{"formula": "Ta₂V₂Ni₂B", "sg": "I4̄m2", "xc": "DFT-PBE", "formation enthalpy [eV atom⁻¹]": -0.25}
{"formula": "W₂MoReS₈", "sg": "P6̄m2", "xc": "DFT (LDA)", "remark": "doubtful: it includes the strain energy of another functional's geometry", "formation enthalpy [eV atom⁻¹]": -1.06}
{"formula": "KRuHf₂O₆", "sg": "C2/m", "xc": "DFT-r2SCAN", "remark": "doubtful: it includes the strain energy of another functional's geometry", "formation enthalpy [eV atom⁻¹]": -2.57}
{"formula": "Mo₂Nb₄C₃N₃", "sg": "P3m1", "xc": "MACE-MPA-0 (machine-learned potential)", "formation enthalpy [eV atom⁻¹]": -0.54}
{"formula": "Al2SeS", "sg": "P-6m2", "xc": "DFT-r2SCAN", "remark": "doubtful: it includes the strain energy of another functional's geometry", "formation enthalpy [eV atom⁻¹]": -0.92}
{"formula": "NaNdBiI", "sg": "P4/mmm", "xc": "r2SCAN+rVV10", "remark": "doubtful: it includes the strain energy of another functional's geometry", "formation enthalpy [eV atom⁻¹]": -1.24}
{"formula": "YLuO₃", "sg": "P3m1", "xc": "MACE-MPA-0 (machine-learned potential)", "formation enthalpy [eV atom⁻¹]": -3.70}
{"formula": "CsBaClI2", "sg": "P4/mmm", "xc": "DFT (LDA)", "remark": "doubtful: it includes the strain energy of another functional's geometry", "formation enthalpy [eV atom⁻¹]": -2.18}
{"formula": "WRuO₄", "sg": "Cmmm", "xc": "DFT (LDA)", "remark": "doubtful: it includes the strain energy of another functional's geometry", "formation enthalpy [eV atom⁻¹]": -1.92}
{"formula": "GeSi₉", "sg": "R3m", "xc": "r2SCAN+rVV10", "remark": "doubtful: it includes the strain energy of another functional's geometry", "formation enthalpy [eV atom⁻¹]": 0.01}
{"formula": "Nb₂TiCrN₄", "sg": "P2/m", "xc": "DFT-PBEsol", "remark": "doubtful: it includes the strain energy of another functional's geometry", "formation enthalpy [eV atom⁻¹]": -1.14}
{"formula": "TaMoN2", "sg": "R-3m", "xc": "DFT-r2SCAN", "remark": "doubtful: it includes the strain energy of another functional's geometry", "formation enthalpy [eV atom⁻¹]": -0.55}